DFT results

| crystal | system | functional | remark | quadrupole coupling eQVzz/h of ⁹³Nb [MHz] |
|---|---|---|---|---|
| m-HfO2 | F_O-Nb_Hf, charge +1, spin 1/2, on the O site with 3 Hf at a mean 2.08 Å, about C1 symmetry, nucleus: Nb with 6 O at 1.99 to 2.21 Å and 1 F at 2.22 Å, part of the defect and with the most spin | PBEsol on HSE06 geometries | not checked against measurements | 92.3 |